First-principles data

Ta4InGeN2 (P-6m2); GGA-PBEsol; C33: 318.4 GPa; C44: 129.1 GPa; Poisson's ratio from the Hill-averaged bulk and shear moduli: 0.317; isotropic aggregate VP: 4.871 km s⁻¹; polycrystalline transverse sound velocity: 2.522 km s⁻¹; Debye temperature from elastic wave velocities: 345.4 K
MoN₂ (molybdenum dinitride) (P6̄m2), (0001) in-plane biaxial strain of +2.25%, no out-of-plane cell relaxation; M11; calculated minimum vertical band gap: 5.505 eV
Cu₇Si (Fm3̄m), +1% axial strain along [110] at fixed cross-section; GFN1-xTB (tight binding); lowest zone-center optical phonon frequency (negative if imaginary): 31.29 1/cm
ordered Hf₀.₅Ti₀.₅IrCuGa (P4̄m2); SG4; near-Fermi-level density of states (DOS, window half-width ≈ 0.2 eV): 0.681 states/eV per atom
CdNa₂SiS₂Se₂ (Fmm2); r2SCAN-L (remark: doubtful: it includes the strain energy of another functional's geometry); ΔHf: -0.92 eV per atom
MgK₂SiS₄ (I4̄2m); r2SCAN+D3(BJ)-ATM; ΔHf: -1.44 eV per atom
AlAsO₄ (aluminum arsenate) (Fd3̄m); GGA-PBEsol; hole effective mass mh* harmonically averaged over directions: 1.593 m0; modulus of rigidity (Hill average): 66.22 GPa; polycrystalline Young's modulus (Hill): 179.4 GPa; C11: 231.5 GPa; C12: 193.2 GPa; C44: 141.7 GPa
double perovskite Ba2ScNbO6 (Fm-3m); r2SCAN meta-GGA (remark: without LO-TO splitting); top zone-centre optical mode: 795 1/cm